Simulation summary

Task: estimate the DFT-r2SCAN result for Sn3Ga3Au4 [P3m1].
Answer: number of 5d electrons per gold atom in filled states 9.5, occupied Au 5d band center relative to the Fermi level -5.47 eV, number of 4s electrons per gallium atom in filled states 1.4, occupied Ga 4s band center relative to the Fermi level -6.12 eV, number of 4p electrons per gallium atom in filled states 2.0 and occupied Ga 4p band center relative to the Fermi level -3.99 eV